Computed values

When a Zn atom (bonded to 4 O; 2.03 Å from the defect) at an O vacancy (charge +2; the missing O was bonded to 2 In and 2 Zn; nearest metals Zn at 2.0 Å, In at 2.4 Å, Zn at 2.6 Å, In at 2.9 Å and Zn at 3.3 Å) in amorphous In-Zn-O with In:Zn = 1:5 is calculated with LAK on r2SCAN geometries (remark: such values missed their lab check; a learned potential made the glass), the ⁶⁷Zn C_Q is 24.8 MHz. We ran HSE06 on r2SCAN geometries on a Zn atom (bonded to 3 O; 2.42 Å from the defect) at interstitial H (charge -1; as a hydroxyl; nearest metals Zn at 2.3 Å, Zn at 2.3 Å, Zn at 2.4 Å, Zn at 2.4 Å and Zn at 2.5 Å) in amorphous Ga-Zn-O with Ga:Zn = 1:5 (remark: such values missed their lab check; a learned potential made the glass; it may ionize in a larger cell; metals trap two of the electrons, and in HSE06 such forms are almost never as stable as charge +1; includes a lasting rearrangement of the glass) and found that its ⁶⁷Zn C_Q is -24.6 MHz. We ran DFT-r2SCAN on a Zn atom (bonded to 4 O; to 5 O without the defect; 3.47 Å from the defect) at interstitial H (charge -1; as a hydroxyl; nearest metals Zn at 2.3 Å, Zn at 2.4 Å, In at 2.8 Å, Zn at 3.0 Å and In at 3.0 Å) in amorphous In-Zn-O with In:Zn = 1:2 (remark: such values missed their lab check; a learned potential made the glass; it may ionize in a larger cell; metals trap two of the electrons, and in HSE06 such forms are almost never as stable as charge +1; the sign means little, as η is near 1) and found that its ⁶⁷Zn C_Q is 20.7 MHz and its electric field gradient asymmetry parameter is 0.92.